Calculated properties

We ran DFT (r2SCAN) on Ga6 In6 Ir1 La4 [Im-3m, No. 229] and found that its G is 46 GPa and its elastic modulus (E) is 113 GPa.